F11 Na1 Zn1 Zr2 [C2/m] was studied in PBE, where its ρ_calc equals 3.59 g/cm³, its ΔE vs. competing phases equals -11 meV per atom and its cohesive energy equals 5.17 eV atom⁻¹.
Within r2SCAN, ScMnGe [P-62m] is found to have a magnetization M of 0.00 μB/atom.
Within PBE, B1 Bi1 Cu2 S4 [Ama2] is found to have a theoretical band-gap energy of 0.30 eV.
B2 Rh3 Y1 [P6/mmm] was studied in r2SCAN, where its compression modulus equals 225 GPa.
Experimentally, Fe2 O5 Sr2 (Ima2) has a formation enthalpy of -509.6 kcal/mol (298 K). Within r2SCAN+U, Fe2 O5 Sr2 [Fmmm] is found to have a formation enthalpy of -2.39 eV atom⁻¹.
Within r2SCAN, Co2 Si3 Y3 [Cmcm] is found to have a formation enthalpy of -0.73 eV atom⁻¹.
F6 Mg1 Os1 [R-3] was studied in r2SCAN, where its magnetization M equals 0.25 μB/atom.
Cs2 P4 S11 [C2] was studied in r2SCAN, where its magnetization M equals 0.00 μB/atom.